r2SCAN with semicore states run on amorphous Ga2O3, Ga atom (bonded to 4 O at 1.80 to 1.89 Å) (the higher in coupling of 2 such), defect-free, quenched sample 7 (remark: such values missed their lab check; a learned potential made the glass; the sign means little, as η is near 1) finished: quadrupole coupling C_Q of ⁷¹Ga = 20.8 MHz
r2SCAN with semicore states run on amorphous Ga-Zn oxide (Ga:Zn = 2:1), Ga atom (bonded to 5 O at 1.88 to 1.96 Å), defect-free, quenched sample 8 (remark: such values missed their lab check; a learned potential made the glass) finished: quadrupole coupling C_Q of ⁷¹Ga = -18.0 MHz
r²SCAN run on amorphous In-Ga oxide (In:Ga = 1:2), Ga atom (bonded to 4 O; 2.37 Å from the defect) at an O vacancy (charge +2; the missing O was bonded to 3 Ga; nearest metals Ga at 1.9 Å, Ga at 2.1 Å, Ga at 2.4 Å, Ga at 3.1 Å and In at 3.3 Å) (remark: such values missed their lab check; a learned potential made the glass) finished: quadrupole coupling C_Q of ⁷¹Ga = 27.6 MHz, field-gradient asymmetry η = 0.36
LAK on r2SCAN geometries run on amorphous In-Ga oxide (In:Ga = 1:5), Ga atom (bonded to 4 O; 3.60 Å from the defect) at interstitial H (charge +1; as a hydroxyl; nearest metals Ga at 2.4 Å, Ga at 2.5 Å, Ga at 2.7 Å, Ga at 2.7 Å and In at 3.5 Å) (remark: such values missed their lab check; a learned potential made the glass; includes a lasting rearrangement of the glass) finished: quadrupole coupling C_Q of ⁷¹Ga = 21.9 MHz